First-principles data

Formula	Space group	Case	Theory	Result
Sc6Se2Te7	C2/m	-	HSE06 hybrid DFT	calculated band gap 1.36 eV
SnGe3Se3Te	Pm	+1.5% uniaxial strain along [010]	DFT-LDA	mean electron effective mass 0.23 m_e